Simulation summary

Task: estimate the PBEsol result for a neutral Si vacancy (site 1 of 2) in GeSi3O8 (space group C2) (24-atom cell).
Answer: total spin magnetic moment of the cell 4 Bohr magnetons and maximum spin magnetic moment on a single atom 0.722 Bohr magnetons

Q: What does AM05 give for N substituting for C (site 5 of 5) in Hf2Si3C5 (space group P3m1) (1 in 15) (remark: doubtful: the moment doesn't fit the electron count, so bands are partly filled on this k-mesh)?
A: The total spin magnetic moment of the cell is 0.670 Bohr magnetons and the maximum spin magnetic moment on a single atom is 0.091 Bohr magnetons.

Task: estimate the PBE+D3 result for Sb incorporated on the Te sublattice (Sb_Te) in a sheet of GaTe (on 1 of 18 sublattice sites) (remark: doubtful: the moment doesn't fit the electron count, so bands are partly filled on this k-mesh).
Answer: total spin magnetic moment of the cell 0.502 Bohr magnetons and maximum spin magnetic moment on a single atom 0.169 Bohr magnetons

Task: estimate the LDA result for Mn substituting for Cu in Cu2ZnGeTe4 (space group I-42m) (1 in 8) (remark: doubtful: the moment doesn't fit the electron count, so bands are partly filled on this k-mesh).
Answer: total spin magnetic moment of the cell 4.407 Bohr magnetons and maximum spin magnetic moment on a single atom 4.491 Bohr magnetons

Task: estimate the PBEsol result for In substituting for Zn (next to 1 S and 3 Se) in Zn2SSe (space group P3m1) (1 in 18) (remark: doubtful).
Answer: total spin magnetic moment of the cell 0.247 Bohr magnetons and maximum spin magnetic moment on a single atom 0.050 Bohr magnetons

Task: estimate the revPBE+D3(BJ) result for Br substituting for Se (next to 6 Sb) in BiSb3Se3Te3 (space group Cm) (1 in 9) (remark: doubtful).
Answer: total spin magnetic moment of the cell 0.001 Bohr magnetons and maximum spin magnetic moment on a single atom 0.002 Bohr magnetons

Q: What does PBE give for neutral interstitial Li (Liᵢ) in Na₅LiF₆ (space group P3̄m1, No. 164) (36 atoms/cell) (remark: doubtful)?
A: The total spin magnetic moment of the cell is 0.401 Bohr magnetons and the maximum spin magnetic moment on a single atom is 0.008 Bohr magnetons.

Task: estimate the PBEsol result for Nb incorporated on the Ti sublattice (Nb_Ti) (site 2 of 3) in TiSiC₂ (space group P3m1, No. 156) (on 1 of 12 sublattice sites) (remark: doubtful).
Answer: total spin magnetic moment of the cell 0.996 Bohr magnetons

Q: What does PBEsol+D3 give for Ba incorporated on the Rb sublattice (Ba_Rb) in B2 RbI (on 1 of 16 sublattice sites) (remark: doubtful)?
A: The total spin magnetic moment of the cell is 0.250 Bohr magnetons and the maximum spin magnetic moment on a single atom is 0.028 Bohr magnetons.

Q: What does LDA give for a neutral Hf vacancy (V_Hf) in ordered Hf₀.₅Zr₀.₅Se₂ (space group P3̄m1, No. 164) (24 atoms/cell) (remark: doubtful)?
A: The total spin magnetic moment of the cell is 0.002 Bohr magnetons and the maximum spin magnetic moment on a single atom is 0.000 Bohr magnetons.

Task: estimate the LDA result for a neutral S-on-Mo antisite defect (S_Mo) (next to 6 Se) in MoSSe (space group P6̄m2, No. 187) (24 atoms/cell) (remark: doubtful).
Answer: total spin magnetic moment of the cell 0.376 Bohr magnetons and maximum spin magnetic moment on a single atom 0.061 Bohr magnetons

Task: estimate the PBEsol result for Mn incorporated on the Sc sublattice (Mn_Sc) (site 3 of 3) in YSc₃AlN₅ (space group Cm, No. 8) (on 1 of 9 sublattice sites) (remark: doubtful: the moment doesn't fit the electron count, so bands are partly filled on this k-mesh).
Answer: total spin magnetic moment of the cell 2.298 Bohr magnetons and maximum spin magnetic moment on a single atom 2.196 Bohr magnetons

Task: estimate the PBEsol result for a neutral Mg vacancy (site 2 of 3) in Mg6ZnO7 (space group C2/m) (42-atom cell).
Answer: total spin magnetic moment of the cell 1.977 Bohr magnetons and maximum spin magnetic moment on a single atom 0.188 Bohr magnetons

Q: What does HSEsol give for Au substituting for Cd (site 1 of 5) in Cd5ZnSSe5 (space group Cm) (10% Au) (remark: doubtful)?
A: The total spin magnetic moment of the cell is 0.000 Bohr magnetons and the maximum spin magnetic moment on a single atom is 0.000 Bohr magnetons.

Task: estimate the WC result for Br incorporated on the Se sublattice (Br_Se) (site 2 of 3) in HfSnSSe₃ (space group P3m1, No. 156) (x_Br = 16.7%) (remark: doubtful).
Answer: total spin magnetic moment of the cell 0.391 Bohr magnetons and maximum spin magnetic moment on a single atom 0.193 Bohr magnetons

Task: estimate the PBE result for Sb incorporated on the Si sublattice (Sb_Si) in SiGe₂N₄ (space group P2₁/m, No. 11) (on 1 of 4 sublattice sites) (remark: doubtful).
Answer: total spin magnetic moment of the cell 0.499 Bohr magnetons and maximum spin magnetic moment on a single atom 0.102 Bohr magnetons

Task: estimate the r²SCAN result for a neutral P vacancy (V_P) in NaZnP (space group P4/nmm, No. 129) (24 atoms/cell) (remark: doubtful).
Answer: total spin magnetic moment of the cell 0.480 Bohr magnetons and maximum spin magnetic moment on a single atom 0.033 Bohr magnetons

Q: What does LDA (VWN) give for Li incorporated on the Cd sublattice (Li_Cd) (site 4 of 6) in Cd₆S₅Te (space group P3m1, No. 156) (x_Li = 16.7%) (remark: doubtful)?
A: The total spin magnetic moment of the cell is 0.338 Bohr magnetons and the maximum spin magnetic moment on a single atom is 0.189 Bohr magnetons.

Task: estimate the PBE result for a neutral Rb vacancy in RbAlSiO4 (space group P63) (42-atom cell).
Answer: total spin magnetic moment of the cell 1 Bohr magnetons and maximum spin magnetic moment on a single atom 0.056 Bohr magnetons

Task: estimate the LDA result for Sb incorporated on the Se sublattice (Sb_Se) in ordered W₀.₅Mo₀.₅SSe (space group P6̄m2, No. 187) (on 1 of 8 sublattice sites) (remark: doubtful: the moment doesn't fit the electron count, so bands are partly filled on this k-mesh).
Answer: total spin magnetic moment of the cell 0.516 Bohr magnetons and maximum spin magnetic moment on a single atom 0.109 Bohr magnetons

Task: estimate the PBE+D3 result for a neutral Cd-on-In antisite defect (Cd_In) in cubic spinel CdIn₂O₄ (28 atoms/cell) (remark: doubtful: a missing or small moment may come from starting with too little spin, or none).
Answer: total spin magnetic moment of the cell 0.000 Bohr magnetons and maximum spin magnetic moment on a single atom 0.000 Bohr magnetons

Task: estimate the LDA result for Si incorporated on the P sublattice (Si_P) (site 2 of 2) in In₃P₂As (space group P3m1, No. 156) (on 1 of 8 sublattice sites) (remark: doubtful).
Answer: total spin magnetic moment of the cell 0.000 Bohr magnetons and maximum spin magnetic moment on a single atom 0.000 Bohr magnetons

Q: What does PBEsol give for a neutral Al vacancy (V_Al) in ReO3-type AlF₃ (32 atoms/cell)?
A: The total spin magnetic moment of the cell is 3 Bohr magnetons and the maximum spin magnetic moment on a single atom is 0.385 Bohr magnetons.

Q: What does PBEsol give for a neutral Ge-on-Ti antisite defect (Ge_Ti) (site 2 of 2) in GeTi₂VO₈ (space group Cmm2, No. 35) (24 atoms/cell)?
A: The total spin magnetic moment of the cell is 1.992 Bohr magnetons and the maximum spin magnetic moment on a single atom is 0.890 Bohr magnetons.

Task: estimate the r²SCAN result for Ti substituting for V in Na3VO4 (space group I-42m) (1 in 4).
Answer: total spin magnetic moment of the cell 1 Bohr magnetons and maximum spin magnetic moment on a single atom 0.220 Bohr magnetons

Task: estimate the PBEsol+D3(BJ) result for a neutral Te-on-Bi antisite defect (Te_Bi) in a sheet of BiSbTe₃ (35 atoms/cell) (remark: doubtful).
Answer: total spin magnetic moment of the cell 0.074 Bohr magnetons and maximum spin magnetic moment on a single atom 0.015 Bohr magnetons

Q: What does PBEsol give for a neutral P-on-Fe antisite defect (P_Fe) in a sheet of FePS₃ (30 atoms/cell)?
A: The total spin magnetic moment of the cell is 1 Bohr magnetons and the maximum spin magnetic moment on a single atom is 0.080 Bohr magnetons.

Q: What does PBE give for a neutral O vacancy (V_O) (site 4 of 6) in LaGd₃O₆ (space group Pm, No. 6) (30 atoms/cell)?
A: The total spin magnetic moment of the cell is 63 Bohr magnetons and the maximum spin magnetic moment on a single atom is 6.776 Bohr magnetons.

Task: estimate the PBEsol result for neutral interstitial Ga (Gaᵢ) in In₂GaN₃ (space group P3m1, No. 156) (36 atoms/cell) (remark: doubtful).
Answer: total spin magnetic moment of the cell 0.005 Bohr magnetons and maximum spin magnetic moment on a single atom 0.000 Bohr magnetons

Task: estimate the PBE result for neutral interstitial C (Cᵢ) in ordered Sn₀.₂Si₀.₈C (space group R3m, No. 160) (30 atoms/cell).
Answer: total spin magnetic moment of the cell 2 Bohr magnetons and maximum spin magnetic moment on a single atom 0.357 Bohr magnetons

Q: What does PBEsol give for a neutral Al vacancy (site 1 of 6) in Al6N5P (space group Cm) (36-atom cell)?
A: The total spin magnetic moment of the cell is 1 Bohr magnetons and the maximum spin magnetic moment on a single atom is 0.646 Bohr magnetons.

Task: estimate the PBEsol result for a neutral Al vacancy (V_Al) in BaAlBO₃F₂ (space group P6̄2c, No. 190) (48 atoms/cell).
Answer: total spin magnetic moment of the cell 3 Bohr magnetons and maximum spin magnetic moment on a single atom 0.430 Bohr magnetons